First-principles data

| Formula | Space group | Method | Average volume per atom [A^3/atom] |
|---|---|---|---|
| TaInTlKSe4 | I222 | DFT-PBEsol | 29.8 |